First-principles data

fluorite zirconium dioxide | DFT (r2SCAN) | density 6.21 g/cm³ | formation energy with respect to competing phases 56 meV atom⁻¹ | atomization energy per atom 7.48 eV per atom [observed: density 6.09 g/cm³ (cubic, approximate); ZrO2 (monoclinic, P21/c): cohesive energy 7.63 eV per atom (atomization enthalpy at 298 K, thermochemical cycle)]
trigonal Ce6CsO12 (space group #164) | DFT (r2SCAN) | density 6.81 g/cm³ | formation energy with respect to competing phases 6 meV atom⁻¹ | atomization energy per atom 6.62 eV per atom | density of states at the Fermi energy 0.61 per eV per atom
Ti2WB7 (space group R-3m) | DFT (r2SCAN) | density 6.96 g/cm³ | formation energy with respect to competing phases 36 meV atom⁻¹ | atomization energy per atom 6.81 eV per atom | density of states at the Fermi energy 0.18 per eV per atom
monoclinic Al3Ti2 (space group #12) | DFT (PBEsol) | density 3.74 g/cm³ | formation energy with respect to competing phases 36 meV atom⁻¹ | density of states at the Fermi energy 0.67 per eV per atom
rhombohedral Ba4O3 (space group #166) | rev-vdW-DF2 | density 5.51 g/cm³ | formation energy with respect to competing phases 46 meV atom⁻¹ | density of states at the Fermi energy 0.43 per eV per atom
tetragonal Mg3Rb9H14F (space group #140) | DFT (r2SCAN) | density 2.58 g/cm³ | formation energy with respect to competing phases 20 meV atom⁻¹ | atomization energy per atom 2.17 eV per atom
orthorhombic Si5C5H2 (space group #36) | r²SCAN+rVV10 | density 2.81 g/cm³ | formation energy with respect to competing phases 23 meV atom⁻¹ | atomization energy per atom 5.88 eV per atom
rhombohedral CdMgSr2As2Se (space group #160) | DFT (r2SCAN) | density 4.76 g/cm³ | formation energy with respect to competing phases -3 meV atom⁻¹ | atomization energy per atom 3.47 eV per atom